Compound  Space group  Method  Energy relative to the P-4m2 structure [meV/atom]
chalcopyrite InGaP$_2$  I$\bar{4}$2d  r2SCAN  -17.57